Simulation summary

| formula | case | theory | remark | result |
|---|---|---|---|---|
| α-cristobalite SiO2(101) with a single-silanol surface concentration of 4.9 × 10¹⁴ cm⁻² | reaction O-WF5* + tBuOH → O-WF4(OtBu)* + HF (co-reactant's ligand exchange; following O-H* + WF6 → O-WF5* + HF; the grafted W is bonded to one O of the surface), lateral cell size 1.63 nm² | RPBE//r2SCAN+rVV10 | not checked against measurements | adsorption energy prior to reaction (negative values indicate binding) -0.23 eV; energy of reaction ΔEr (reactants and products both separated) 0.09 eV; reaction energy from isolated reactants to adsorbed products (before desorption) 0.35 eV; energy cost of releasing the product molecule from the surface into the gas phase -0.26 eV |
| (2×1)-reconstructed Ge(100) surface with each dimer atom capped by a single Br | etch step H(g) → H (on the site's neighbour Ge), with the surface's Ge-Ge parted (the first reaction of H• near the Ge-Ge back bond of (*Ge)2(*GeBr)GeBr), 1.28 nm² slab model | HSE06-D3(BJ)//r2SCAN+rVV10 with a ωB97M-V cluster correction | not checked against measurements | pre-reaction adsorption energy (negative = favorable) -0.03 eV; E(product) − E(separated reactants) -1.05 eV |
| β-Si3N4(0001) surface with 6.0 OH groups and 6.0 NH groups per nm² | etch step (*N)2(*NH)SiF + HF(g) → (*N)2SiF2···*NH2 (HF adding across the Si-N back bond (to *NH)), 1.50 nm² slab model | RPBE//r2SCAN+rVV10 | not checked against measurements; the surface is metastable, as it has a lower form | pre-reaction adsorption energy (negative = favorable) -0.30 eV |
| H-covered AlN(0001)-2×2 with N adatoms | reaction GaCl3(g) + H* → GaCl2* + HCl(g) (exchange with a surface group; the molecule's Cl atom bonds to the surface group's H atom, and the rest of the molecule stays on the surface) at a surface N adatom, 1.00 nm² cell | ωB97M-V//r2SCAN+rVV10 | not checked against measurements | adsorption energy prior to reaction, negative for binding -1.88 eV; E_rxn (separated products vs. separated reactants) 0.22 eV |
| Si(111), with one OH on each top Si atom | reaction O-H* + InMe3 → O-InMe2* + CH4 (first ligand exchange), lateral cell size 1.15 nm² | rev-vdW-DF2//r2SCAN+rVV10 | not checked against measurements | adsorption energy prior to reaction (negative values indicate binding) -0.73 eV; energy of reaction ΔEr (reactants and products both separated) -1.48 eV; reaction energy from isolated reactants to adsorbed products (before desorption) -1.66 eV; energy cost of releasing the product molecule from the surface into the gas phase 0.18 eV |
| hydroxylated In2O3 (bixbyite) (111), 3.4 bridging OH/nm^2 | reaction O-H* + In(EtCp) → O-In* + EtCpH (first ligand exchange), lateral cell area of 1.78 nm² | RPBE//r2SCAN+rVV10 | not checked against measurements; a bond of the adsorbed molecule has already changed | adsorption energy prior to reaction, negative for binding -0.52 eV |
| fluorinated monoclinic ZrO2(-111) surface at a F coverage of 18.0 nm⁻² | ligand transfer F* + SnCl4 → Cl* + SnFCl3, which hands Cl to a top Zr atom (originally bonded to 5 F and 3 O), A = 1.33 nm² per surface cell | RPBE//r2SCAN+rVV10 | not checked against measurements; the starting site has a lower form; the surface is metastable, as it has a lower form | pre-reaction adsorption energy, negative for a bound state 0.40 eV; reaction energy from the separated reactants to the adsorbed products, before desorption 1.93 eV |
| H-covered InN(0001) | reaction N2H4(g) + H* → N2H3* + H2(g) (exchange with a surface group; the molecule's H atom bonds to the surface group's H atom, and the rest of the molecule stays on the surface) at a surface In atom, H on three top atoms in four, 1.30 nm² cell | ωB97M-V//r2SCAN+rVV10 | not checked against measurements; other bonds change too | adsorption energy prior to reaction, negative for binding -2.00 eV; E_rxn (separated products vs. separated reactants) -1.00 eV; reaction energy from separated reactants to adsorbed products, before desorption -1.10 eV; E_des (product) 0.10 eV |
| YF3 surface with (010) orientation | ligand transfer F* + Sn(acac)2 → acac* + SnF(acac), which hands acac to a top Y atom (originally bonded to 8 F), A = 1.66 nm² per surface cell | HSE06-D3(BJ)//r2SCAN+rVV10 | not checked against measurements | pre-reaction adsorption energy, negative for a bound state -1.20 eV; reaction energy at infinite separation of both reactants and products -0.21 eV; reaction energy from the separated reactants to the adsorbed products, before desorption -1.51 eV; reaction energy of the product desorption step 1.30 eV; energy change of reaction at infinite separation of reactants and products, using the lowest-energy form of the surface found -0.39 eV |
| otherwise H-terminated Ge(001)-(2×1) | reaction SbH3(g) → SbH2* + H* (dissociative adsorption; SbH2 goes to the Sn atom and H to the Ge atom) at the two atoms of one dimer (bare Ge and bare Sn), lateral cell area of 2.56 nm² | rev-vdW-DF2//r2SCAN+rVV10 | not checked against measurements | adsorption energy prior to reaction, negative for binding -0.64 eV; reaction energy relative to the separated reactants, product at the best site found -1.52 eV |
| (10-10) surface of GaN with one NH2 group on each outermost gallium atom and one hydrogen atom on each outermost nitrogen atom | reaction NH2* + H2O2 → OOH* + NH3 (surface group's replacement), lateral cell size 0.99 nm² | r2SCAN+rVV10 | not checked against measurements | adsorption energy prior to reaction (negative values indicate binding) -0.91 eV; energy of reaction ΔEr (reactants and products both separated) -0.54 eV; energy of the separated products relative to the separated reactants for the best site identified -0.81 eV; reaction energy from isolated reactants to adsorbed products (before desorption) -0.14 eV |
| adsorbate-free Cu(110) | reaction H2O → OH* + H* (dissociative adsorption), lateral cell area of 1.08 nm² | r2SCAN+rVV10 | not checked against measurements | adsorption energy prior to reaction, negative for binding -0.62 eV; energy of the product relative to the separated reactants -0.86 eV; reaction energy relative to the separated reactants, product at the best site found -0.91 eV |
| hydroxylated monoclinic HfO2(-111), with 2.3 terminal OH and 2.3 bridging OH per nm² | reaction O-H* + TaF5 → O-TaF4* + HF (first ligand exchange), 1.31 nm² cell | HSE06-D3(BJ)//r2SCAN+rVV10 | not checked against measurements | adsorption energy prior to reaction (negative values indicate binding) -3.67 eV; energy of reaction ΔEr (reactants and products both separated) -1.91 eV; energy of the separated products relative to the separated reactants for the best site identified -2.35 eV; reaction energy from isolated reactants to adsorbed products (before desorption) -2.44 eV; energy cost of releasing the product molecule from the surface into the gas phase 0.53 eV |
| fluorinated α-Al2O3(0001) with 15.3×10¹⁴ F/cm² | ligand transfer F* + Ga(NMe2)3 → NMe2* + GaF(NMe2)2, which hands NMe2 to a top Al atom (originally bonded to 3 O and 3 F), A = 1.37 nm² per surface cell | r2SCAN+rVV10 | not checked against measurements | pre-reaction adsorption energy, negative for a bound state -0.65 eV; energy change of reaction at infinite separation of reactants and products, using the lowest-energy form of the surface found 1.27 eV |
| bare Pd(111) | reaction CoCp(CO)2 → Co(C5H5)(CO)* + CO* (dissociative adsorption), 1.05 nm² cell | rev-vdW-DF2//r2SCAN+rVV10 | not checked against measurements; its electronic state is in doubt | adsorption energy prior to reaction, negative for binding -2.46 eV; energy of the product relative to the separated reactants -2.99 eV |
| bare wurtzite ZnO(10-10) | etch step SOCl2(g) → Cl (on 2 Zn) + SOCl (on 1 O and 1 Zn), with the surface's Zn-O formed, and Zn-O parted (SOCl2 breaking its S-Cl bond), 1.34 nm² cell | RPBE//r2SCAN+rVV10 | not checked against measurements | pre-reaction adsorption energy (negative = favorable) 0.14 eV |
| a-InGaZnO4 (6.9 OH/nm²) | reaction O-H* + GaEt3 → O-GaEt2* + C2H6 (first ligand exchange), lateral cell size 1.16 nm² | RPBE//r2SCAN+rVV10 | not checked against measurements; one patch of a glass that a learned potential made | adsorption energy prior to reaction (negative values indicate binding) 0.15 eV; energy of reaction ΔEr (reactants and products both separated) -1.34 eV; energy of the separated products relative to the separated reactants for the best site identified -1.31 eV; reaction energy from isolated reactants to adsorbed products (before desorption) -0.97 eV; energy cost of releasing the product molecule from the surface into the gas phase -0.37 eV |
| otherwise H-passivated 4H-SiC(0001) | reaction H(g) + NH2* → NH* + H2(g) (abstraction by a radical) at a surface Si atom, H on an adjacent Si, 0.98 nm² surface cell | rev-vdW-DF2//r2SCAN+rVV10 | not checked against measurements | adsorption energy prior to reaction, negative for binding -0.09 eV; reaction energy from separated reactants to adsorbed products, before desorption 0.18 eV; E_des (product) 0.05 eV |
| (2×1)-reconstructed Si0.5Ge0.5(100) surface with each dimer atom capped by a single hydrogen atom | reaction Si-H* + Sn(NMe2)4 → Si-Sn(NMe2)3* + HNMe2 (ligand exchange on a hydrogen-ended surface), lateral cell area of 1.22 nm² | rev-vdW-DF2//r2SCAN+rVV10 | not checked against measurements; one random arrangement of the alloy | adsorption energy prior to reaction, negative for binding -0.59 eV; E_rxn (separated products vs. separated reactants) -0.82 eV; ΔE_rxn from the separated reactants to the separated products, at the most favourable site found -1.14 eV; reaction energy from separated reactants to adsorbed products, before desorption -0.71 eV |
| zinc-blende ZnS(110) with 2/3 ML molecular H2S and 1/3 ML dissociated H2S (SH + H), ML counted per top Zn | reaction S-H* + InMe3 → S-InMe2* + CH4 (first ligand exchange), lateral cell area of 1.22 nm² | ωB97M-V//r2SCAN+rVV10 | not checked against measurements | adsorption energy prior to reaction, negative for binding -0.96 eV; E_rxn (separated products vs. separated reactants) -2.66 eV; reaction energy from separated reactants to adsorbed products, before desorption -2.87 eV; E_des (product) 0.21 eV |
| (110) surface of ZnF2 with one extra ZnF2 unit | ligand transfer F* + TiCl4 → Cl* + TiFCl3, which hands Cl to the added Zn atom (originally bonded to 5 F), A = 1.65 nm² per surface cell | ωB97M-V//r2SCAN+rVV10 | not checked against measurements | pre-reaction adsorption energy, negative for a bound state -1.68 eV; reaction energy from the separated reactants to the adsorbed products, before desorption -1.29 eV; energy change of reaction at infinite separation of reactants and products, using the lowest-energy form of the surface found -0.66 eV |
| defective monolayer MoS2 (one top-layer V_S per 16 top S sites) | etch step CH3Cl(g) → CH3 (near the surface, with no covalent bond to it) + Cl (on 3 Mo) (CH3Cl breaking its C-Cl bond), 1.40 nm² slab model | rev-vdW-DF2//r2SCAN+rVV10 | not checked against measurements | pre-reaction adsorption energy (negative = favorable) -0.28 eV; E(product) − E(separated reactants) 0.49 eV; E_product,min − E_reactants for the same dissociation, product bonding not necessarily as written -0.11 eV |